First-principles data

According to r2SCAN meta-GGA, tetragonal ordered TiGe0.5Si1.5 (P4/mmm, tetragonal) has a density of 4.793 g/cm3, an average nearest-neighbor distance of 2.664 Å, an a-axis length of 4.575 Å, a c of 8.360 Å and an avg. NN distance at the Ti site (10 neighbors) of 2.707 Å.
At the r2SCAN meta-GGA level, monoclinic ordered Sn0.5Ge0.25Si0.25O2 (C2/m, monoclinic) shows a computed E_gap of 2.32 eV.